Calculated properties

crystal	symmetry	system	method	result
Rb2Ge3Te5	C2/m	-	HSE06	heat of formation -0.43 eV/atom
TaSn2VTe7Se	Pm	P = 2 GPa	r2SCAN+D3(BJ)	maximum first-shell bond length around tantalum 2.783 Å; dilatation ΔV/V -6.541 %
NiTe2	R-3m	-	HSE06+D3(BJ)	density of states within about 0.2 eV of the Fermi energy 0.434 states/eV per atom; mean Fermi velocity ⟨vF⟩ 5.963 10⁵ m/s
BeCd3S2Se2	R3m	-	r2SCAN	heat of formation -0.77 eV/atom
ordered Ta2V3Sn0.5Si0.5	P-3m1	-	PET-OMat-S (machine-learned potential)	lowest zone-center optical phonon frequency (negative if imaginary) 81.26 cm-1
ordered Cd0.125Hg0.125Zn0.75Te	Cm	+1.5% [010] uniaxial strain	r2SCAN	a 29.93 Å; cell parameter along the b axis 4.452 Å; lattice parameter c 7.541 Å; volumetric mass density 5.895 g/cm^3; mean nearest-neighbour distance 2.672 Å; distance from cadmium to the closest atom in its first coordination shell 2.782 Å
NiAsO2	P1	antiferromagnetic order between adjacent (110) planes	PBEsol	calculated bandgap 0.25 eV
ordered Ga0.5Al1.5NP	P3m1	-	PBEsol	single-crystal elastic constant C44 42.69 GPa; polycrystalline Poisson's ratio ν (Hill average) 0.305; Vickers hardness HV from an empirical formula 7.709 GPa; speed of sound (longitudinal, polycrystalline) 7.460 km/s; vt (polycrystal) 3.950 km/s; Debye temperature from elastic constants 529.9 K
Hf2Nb7C6 (hafnium niobium carbide)	P1	-	PBEsol	average volume per atom 13.0 A^3/atom
MgSn5O6 (magnesium tin oxide)	P4mm	-	r2SCAN+D3(BJ)	hole eff. mass (directional harmonic avg.) 1.346 m_e
intermetallic TaMoCo4Al2	P4/mmm	(001) biaxial strain, ε = +1.5%	LDA (VWN)	net magnetization 0.46 Bohr magnetons per atom
NaF5 (sodium fluoride)	I41/amd	P = 5 GPa	evGW0@PBEsol	calculated bandgap 2.00 eV